tetragonal Nb₂RuB₂ (P4/mnc, no. 128) was studied in r²SCAN, where its bulk modulus equals 283 GPa.
Within r²SCAN+rVV10, hexagonal Sr₃SbBO₃ (P6₃/mmc, no. 194) is found to have a bulk modulus of 59 GPa.
CaZnSn2As4 (I-4) was studied in r²SCAN+rVV10, where its bulk modulus equals 53 GPa.
Within r²SCAN+rVV10, orthorhombic BiSc₃Te₂ (Cmcm, no. 63) is found to have a bulk modulus of 68 GPa.
rhombohedral ordered Cd₀.₈Zn₀.₂S (R3m, no. 160) was studied in r²SCAN, where its bulk modulus equals 63 GPa.
Within r²SCAN, Ag2GeSeS2 (Cc) is found to have a bulk modulus of 51 GPa.
Within r²SCAN, AgPd2Se3 (P-3m1) is found to have a bulk modulus of 62 GPa.
hexagonal Ho₂RuIr₃ (P6₃/mmc, no. 194) was studied in r²SCAN, where its bulk modulus equals 212 GPa.